Calculated properties

Q: What does r2SCAN + T-matrix and Boltzmann transport give for B on In's site in wurtzite InN (P63mc) (charge +1, 1 unpaired electron, B relaxed off the site, no free-carrier scattering, 1e20 defects/cm³, 300 K, relaxation-time approximation) (remark: this method missed its lab check on dopants that give free carriers; the defect's scattering is probably a little low; leaves out scattering by the defect's spin or reorientation)?
A: The frequency up to which the spectral thermal conductivity integrates to 50% of κ_lat is 1.4 THz and the phonon mean free path at 50% cumulative thermal conductivity is 390 nm.

Q: What does r2SCAN + T-matrix and Boltzmann transport give for substitutional Cd on the In site in InAs (indium monoarsenide) (charge state -1, free-carrier scattering neglected, defect concentration 1 × 10²⁰ cm⁻³, T = 300 K, RTA) (remark: this method missed its lab check on dopants that give free carriers; the defect's scattering is probably a little low; the host's gap nearly or wholly closes in this functional)?
A: The frequency up to which the spectral thermal conductivity integrates to 50% of κ_lat is 1.0 THz and the phonon mean free path at 50% cumulative thermal conductivity is 400 nm.

Task: estimate the r2SCAN + T-matrix and Boltzmann transport result for an Al interstitial defect in corundum-type gallium sesquioxide (charge state +3, free-carrier scattering neglected, defect concentration 1 × 10²⁰ cm⁻³, T = 300 K, RTA) (remark: this method missed its lab check on dopants that give free carriers; the defect's scattering is probably a little low).
Answer: frequency up to which the spectral thermal conductivity integrates to 50% of κ_lat 2.2 THz and phonon mean free path at 50% cumulative thermal conductivity 67 nm

Task: estimate the PBEsol (partly with r2SCAN force constants) + T-matrix and Boltzmann transport result for a P interstitial defect in 3C-carborundum (F-43m) (charge state +1, free-carrier scattering neglected, defect concentration 1 × 10²⁰ cm⁻³, T = 300 K, RTA) (remark: the same calculation in r2SCAN missed its lab check on dopants that give free carriers; the defect's scattering is probably a little low; may not be converged in the phonon mesh; from a small supercell, whose images affect the defect strongly).
Answer: frequency up to which the spectral thermal conductivity integrates to 50% of κ_lat 1.9 THz and phonon mean free path at 50% cumulative thermal conductivity 2400 nm

Q: What does r2SCAN + T-matrix and Boltzmann transport give for substitutional Ni on the Al site in AlN (aluminium nitride) (within the relaxation time approximation at 300 K, 1 × 10^20 defects per cm^3, each with charge -1 and 2 unpaired electrons, no scattering by free carriers) (remark: this method missed its lab check on dopants that give free carriers; the defect's scattering is probably a little low; leaves out scattering by the defect's spin or reorientation)?
A: The frequency up to which the spectral thermal conductivity integrates to 50% of κ_lat is 5.5 THz and the phonon mean free path at 50% cumulative thermal conductivity is 94 nm.

Q: What does r2SCAN + T-matrix and Boltzmann transport give for a Fe interstitial defect in ZnO (zinc monoxide) (within the relaxation time approximation at 300 K, 1 × 10^20 defects per cm^3, each with charge +2 and 4 unpaired electrons, no scattering by free carriers) (remark: this method missed its lab check on dopants that give free carriers; the defect's scattering is probably a little low; leaves out scattering by the defect's spin or reorientation)?
A: The frequency up to which the spectral thermal conductivity integrates to 50% of κ_lat is 1.9 THz and the phonon mean free path at 50% cumulative thermal conductivity is 82 nm.